Q: What does PET-OMat-S (machine-learned potential) give for the neutral point defect Ir_Ni (site 1 of 3) in monoclinic Ni5Ir (C2/m, No. 12) (36-atom cell, Ir-rich)?
A: The defect formation energy is 0.13 eV.

Q: What does SevenNet-0 (machine-learned potential) give for the neutral point defect Va_O (4-fold site) in triclinic TiZnO3 (P-1, No. 2) (30-atom cell, from the pure elements)?
A: The defect formation energy is 4.68 eV.

Task: estimate the PBEsol result for the neutral point defect Co_Ge in cubic Co2GeO4 (Fd-3m, No. 227) (28-atom cell, from the pure elements).
Answer: defect formation energy 2.09 eV

Q: What does HSE06 give for the neutral point defect H_i in rhombohedral AlRh3La2 (R-3m, No. 166) (24-atom cell, from the pure elements) (remark: doubtful: it includes the strain energy of another functional's geometry)?
A: The defect formation energy is -0.09 eV.

Q: What does HSE06 give for the neutral point defect Va_Si (site 4 of 5) in orthorhombic ordered Si0.5Sn0.5 (Imm2, No. 44) (30-atom cell, Sn-rich) (remark: doubtful: it includes the strain energy of another functional's geometry)?
A: The defect formation energy is 2.42 eV.

Q: What does HSE06 give for the neutral point defect C_i in monoclinic Ni5Co3 (P2/m, No. 10) (32-atom cell, Ni-rich) (remark: doubtful: it includes the strain energy of another functional's geometry)?
A: The defect formation energy is 1.28 eV.

Task: estimate the HSE06 result for the neutral point defect Va_V (site 4 of 5) in monoclinic FeV11 (C2/m, No. 12) (24-atom cell, Fe-rich) (remark: doubtful: it includes the strain energy of another functional's geometry).
Answer: defect formation energy 3.56 eV

Task: estimate the PBEsol result for a neutral Co vacancy in La2CoCuC (P4/mmm) (30-atom cell, from the pure elements).
Answer: defect formation energy 3.22 eV

Q: What does SevenNet-0 (machine-learned potential) give for the neutral point defect Va_Te in rhombohedral Na2SiTeO6 (R3, No. 146) (40-atom cell, from the pure elements)?
A: The defect formation energy is 11.55 eV.

Q: What does r²SCAN give for the neutral point defect Rh_Bi (5-fold site) in monoclinic Bi4Pt2Rh (C2/m, No. 12) (28-atom cell, from the pure elements)?
A: The defect formation energy is 2.17 eV.

Q: What does MACE-MPA-0 (machine-learned potential) give for the neutral point defect Va_Ge in rhombohedral Rh3Mg2Ge2 (R-3m, No. 166) (28-atom cell, from the pure elements)?
A: The defect formation energy is 2.45 eV.

Q: What does LDA give for the neutral point defect Va_S in cubic Mn2GeS4 (Fd-3m, No. 227) (28-atom cell, from the pure elements) (remark: doubtful: it includes the strain energy of another functional's geometry)?
A: The defect formation energy is 1.57 eV.